Simulation summary

At the DFT-HSE06 level, LiAlGeSi6As2 (space group P3m1) shows an a-axis lattice thermal conductivity at 300 K (BTE, HSE06) of 36.49 W/(m·K), a lattice contribution to the thermal conductivity along b at 300 K (Boltzmann transport, HSE06 hybrid functional) of 36.49 W/(m·K), a phonon thermal conductivity along c at 300 K from Boltzmann transport calculations with the HSE06 hybrid functional of 4.44 W/(m·K), a mean free path above which phonons carry half of the heat at 300 K (Boltzmann transport, HSE06) of 101.3 nm, a directionally averaged lattice thermal conductivity κL of the isotopically pure crystal at 300 K from the HSE06 phonon BTE of 27.00 W/(m·K) and a HSE06-BTE ratio of four-phonon to total scattering for heat-conducting modes at T = 300 K of 9.1 %.
According to DFT-HSE06, Cs6ZnTl6Ge6 (space group R-3m) has an a-axis lattice thermal conductivity at 300 K (BTE, HSE06) of 0.20 W/(m·K), a lattice contribution to the thermal conductivity along b at 300 K (Boltzmann transport, HSE06 hybrid functional) of 0.20 W/(m·K), a phonon thermal conductivity along c at 300 K from Boltzmann transport calculations with the HSE06 hybrid functional of 0.14 W/(m·K), a mean free path above which phonons carry half of the heat at 300 K (Boltzmann transport, HSE06) of 5.9 nm, a directionally averaged lattice thermal conductivity κL of the isotopically pure crystal at 300 K from the HSE06 phonon BTE of 0.18 W/(m·K) and a HSE06-BTE ratio of four-phonon to total scattering for heat-conducting modes at T = 300 K of 15.6 %.
According to DFT-HSE06, gallium aluminum oxide (Ga3Al3O8) (space group Cm) has an a-axis lattice thermal conductivity at 300 K (BTE, HSE06) of 12.80 W/(m·K), a lattice contribution to the thermal conductivity along b at 300 K (Boltzmann transport, HSE06 hybrid functional) of 29.96 W/(m·K), a phonon thermal conductivity along c at 300 K from Boltzmann transport calculations with the HSE06 hybrid functional of 8.64 W/(m·K), a mean free path above which phonons carry half of the heat at 300 K (Boltzmann transport, HSE06) of 105.4 nm, a directionally averaged lattice thermal conductivity κL of the isotopically pure crystal at 300 K from the HSE06 phonon BTE of 18.30 W/(m·K) and a HSE06-BTE ratio of four-phonon to total scattering for heat-conducting modes at T = 300 K of 3.8 %.
According to DFT-HSE06, Be2SeS (space group P-4m2) has an a-axis lattice thermal conductivity at 300 K (BTE, HSE06) of 92.94 W/(m·K), a lattice contribution to the thermal conductivity along b at 300 K (Boltzmann transport, HSE06 hybrid functional) of 92.94 W/(m·K), a phonon thermal conductivity along c at 300 K from Boltzmann transport calculations with the HSE06 hybrid functional of 66.74 W/(m·K), a mean free path above which phonons carry half of the heat at 300 K (Boltzmann transport, HSE06) of 223.3 nm, a directionally averaged lattice thermal conductivity κL of the isotopically pure crystal at 300 K from the HSE06 phonon BTE of 112.93 W/(m·K) and a HSE06-BTE ratio of four-phonon to total scattering for heat-conducting modes at T = 300 K of 4.5 %.
According to DFT-HSE06, SiTe2O8 (space group C2) has an a-axis lattice thermal conductivity at 300 K (BTE, HSE06) of 12.65 W/(m·K), a lattice contribution to the thermal conductivity along b at 300 K (Boltzmann transport, HSE06 hybrid functional) of 24.84 W/(m·K), a phonon thermal conductivity along c at 300 K from Boltzmann transport calculations with the HSE06 hybrid functional of 21.12 W/(m·K), a mean free path above which phonons carry half of the heat at 300 K (Boltzmann transport, HSE06) of 112.0 nm, a directionally averaged lattice thermal conductivity κL of the isotopically pure crystal at 300 K from the HSE06 phonon BTE of 19.84 W/(m·K) and a HSE06-BTE ratio of four-phonon to total scattering for heat-conducting modes at T = 300 K of 9.4 %.
According to DFT-HSE06, wurtzite boron monophosphide (space group P6_3mc) has an a-axis lattice thermal conductivity at 300 K (BTE, HSE06) of 504.61 W/(m·K), a lattice contribution to the thermal conductivity along b at 300 K (Boltzmann transport, HSE06 hybrid functional) of 504.61 W/(m·K), a phonon thermal conductivity along c at 300 K from Boltzmann transport calculations with the HSE06 hybrid functional of 408.09 W/(m·K), a mean free path above which phonons carry half of the heat at 300 K (Boltzmann transport, HSE06) of 722.1 nm, a directionally averaged lattice thermal conductivity κL of the isotopically pure crystal at 300 K from the HSE06 phonon BTE of 519.91 W/(m·K) and a HSE06-BTE ratio of four-phonon to total scattering for heat-conducting modes at T = 300 K of 1.9 %. In experiments on BP (F-43m), the thermal conductivity is 540 W/(m K). In experiments on BP (cubic, F-43m), the thermal conductivity is 500 W/(m K) (298 K).
According to DFT-HSE06, NiCo2As2O8 (space group P2_1/c) (remark: without scattering by spins) has an a-axis lattice thermal conductivity at 300 K (BTE, HSE06) of 3.70 W/(m·K), a lattice contribution to the thermal conductivity along b at 300 K (Boltzmann transport, HSE06 hybrid functional) of 5.27 W/(m·K), a phonon thermal conductivity along c at 300 K from Boltzmann transport calculations with the HSE06 hybrid functional of 3.62 W/(m·K), a directionally averaged lattice thermal conductivity κL of the isotopically pure crystal at 300 K from the HSE06 phonon BTE of 4.19 W/(m·K) and a κph at 300 K along the most thermally conductive direction, from the BTE at the HSE06 level of 5.27 W/(m·K).
According to DFT-HSE06, iridium vanadium oxide (IrV3O9) (space group C2/c) has an a-axis lattice thermal conductivity at 300 K (BTE, HSE06) of 1.52 W/(m·K), a lattice contribution to the thermal conductivity along b at 300 K (Boltzmann transport, HSE06 hybrid functional) of 1.61 W/(m·K), a phonon thermal conductivity along c at 300 K from Boltzmann transport calculations with the HSE06 hybrid functional of 1.51 W/(m·K), a mean free path above which phonons carry half of the heat at 300 K (Boltzmann transport, HSE06) of 2.2 nm, a directionally averaged lattice thermal conductivity κL of the isotopically pure crystal at 300 K from the HSE06 phonon BTE of 1.62 W/(m·K) and a HSE06-BTE ratio of four-phonon to total scattering for heat-conducting modes at T = 300 K of 45.0 %.
At the DFT-HSE06 level, GeSi3 (space group R-3m) shows an a-axis lattice thermal conductivity at 300 K (BTE, HSE06) of 75.63 W/(m·K), a lattice contribution to the thermal conductivity along b at 300 K (Boltzmann transport, HSE06 hybrid functional) of 75.63 W/(m·K), a phonon thermal conductivity along c at 300 K from Boltzmann transport calculations with the HSE06 hybrid functional of 46.95 W/(m·K), a mean free path above which phonons carry half of the heat at 300 K (Boltzmann transport, HSE06) of 447.2 nm, a directionally averaged lattice thermal conductivity κL of the isotopically pure crystal at 300 K from the HSE06 phonon BTE of 76.03 W/(m·K) and a HSE06-BTE ratio of four-phonon to total scattering for heat-conducting modes at T = 300 K of 7.0 %. When Si0.75Ge0.25 (alloy, amorphous) is measured, the thermal conductivity is 0.76 W/(m K) (298 K, sputtered film, out-of-plane).
At the DFT-HSE06 level, AlZnON (space group Pca2_1) shows an a-axis lattice thermal conductivity at 300 K (BTE, HSE06) of 28.82 W/(m·K), a lattice contribution to the thermal conductivity along b at 300 K (Boltzmann transport, HSE06 hybrid functional) of 24.59 W/(m·K), a phonon thermal conductivity along c at 300 K from Boltzmann transport calculations with the HSE06 hybrid functional of 32.31 W/(m·K), a mean free path above which phonons carry half of the heat at 300 K (Boltzmann transport, HSE06) of 313.2 nm, a directionally averaged lattice thermal conductivity κL of the isotopically pure crystal at 300 K from the HSE06 phonon BTE of 29.73 W/(m·K) and a HSE06-BTE ratio of four-phonon to total scattering for heat-conducting modes at T = 300 K of 4.7 %.
At the DFT-HSE06 level, orthorhombic zinc tantalate shows an a-axis lattice thermal conductivity at 300 K (BTE, HSE06) of 3.10 W/(m·K), a lattice contribution to the thermal conductivity along b at 300 K (Boltzmann transport, HSE06 hybrid functional) of 2.36 W/(m·K), a phonon thermal conductivity along c at 300 K from Boltzmann transport calculations with the HSE06 hybrid functional of 3.91 W/(m·K), a mean free path above which phonons carry half of the heat at 300 K (Boltzmann transport, HSE06) of 19.8 nm, a directionally averaged lattice thermal conductivity κL of the isotopically pure crystal at 300 K from the HSE06 phonon BTE of 3.16 W/(m·K) and a HSE06-BTE ratio of four-phonon to total scattering for heat-conducting modes at T = 300 K of 10.4 %.
At the DFT-HSE06 level, chalcopyrite copper aluminium diselenide shows an a-axis lattice thermal conductivity at 300 K (BTE, HSE06) of 5.18 W/(m·K), a lattice contribution to the thermal conductivity along b at 300 K (Boltzmann transport, HSE06 hybrid functional) of 5.18 W/(m·K), a phonon thermal conductivity along c at 300 K from Boltzmann transport calculations with the HSE06 hybrid functional of 5.80 W/(m·K), a mean free path above which phonons carry half of the heat at 300 K (Boltzmann transport, HSE06) of 134.9 nm, a directionally averaged lattice thermal conductivity κL of the isotopically pure crystal at 300 K from the HSE06 phonon BTE of 5.43 W/(m·K) and a HSE06-BTE ratio of four-phonon to total scattering for heat-conducting modes at T = 300 K of 15.0 %.
According to DFT-HSE06, Ni2AgTeO6 (space group P1) (remark: without scattering by spins, k-mesh untested) has an a-axis lattice thermal conductivity at 300 K (BTE, HSE06) of 6.86 W/(m·K), a lattice contribution to the thermal conductivity along b at 300 K (Boltzmann transport, HSE06 hybrid functional) of 5.71 W/(m·K), a phonon thermal conductivity along c at 300 K from Boltzmann transport calculations with the HSE06 hybrid functional of 5.88 W/(m·K), a directionally averaged lattice thermal conductivity κL of the isotopically pure crystal at 300 K from the HSE06 phonon BTE of 5.71 W/(m·K) and a κph at 300 K along the most thermally conductive direction, from the BTE at the HSE06 level of 6.96 W/(m·K).
At the DFT-HSE06 level, Be2CuBS4 (space group Pmn2_1) shows an a-axis lattice thermal conductivity at 300 K (BTE, HSE06) of 17.03 W/(m·K), a lattice contribution to the thermal conductivity along b at 300 K (Boltzmann transport, HSE06 hybrid functional) of 16.12 W/(m·K), a phonon thermal conductivity along c at 300 K from Boltzmann transport calculations with the HSE06 hybrid functional of 19.24 W/(m·K), a mean free path above which phonons carry half of the heat at 300 K (Boltzmann transport, HSE06) of 309.6 nm, a directionally averaged lattice thermal conductivity κL of the isotopically pure crystal at 300 K from the HSE06 phonon BTE of 17.71 W/(m·K) and a HSE06-BTE ratio of four-phonon to total scattering for heat-conducting modes at T = 300 K of 5.1 %.
According to DFT-HSE06, SnGe2Si (space group I-42d) has an a-axis lattice thermal conductivity at 300 K (BTE, HSE06) of 31.46 W/(m·K), a lattice contribution to the thermal conductivity along b at 300 K (Boltzmann transport, HSE06 hybrid functional) of 31.46 W/(m·K), a phonon thermal conductivity along c at 300 K from Boltzmann transport calculations with the HSE06 hybrid functional of 27.20 W/(m·K), a mean free path above which phonons carry half of the heat at 300 K (Boltzmann transport, HSE06) of 450.1 nm, a directionally averaged lattice thermal conductivity κL of the isotopically pure crystal at 300 K from the HSE06 phonon BTE of 34.40 W/(m·K) and a HSE06-BTE ratio of four-phonon to total scattering for heat-conducting modes at T = 300 K of 8.0 %.
According to DFT-HSE06, SnAl4Ga2LiAs7 (space group R3m) has an a-axis lattice thermal conductivity at 300 K (BTE, HSE06) of 22.72 W/(m·K), a lattice contribution to the thermal conductivity along b at 300 K (Boltzmann transport, HSE06 hybrid functional) of 22.72 W/(m·K), a phonon thermal conductivity along c at 300 K from Boltzmann transport calculations with the HSE06 hybrid functional of 2.77 W/(m·K), a mean free path above which phonons carry half of the heat at 300 K (Boltzmann transport, HSE06) of 93.6 nm, a directionally averaged lattice thermal conductivity κL of the isotopically pure crystal at 300 K from the HSE06 phonon BTE of 16.38 W/(m·K) and a HSE06-BTE ratio of four-phonon to total scattering for heat-conducting modes at T = 300 K of 13.2 %.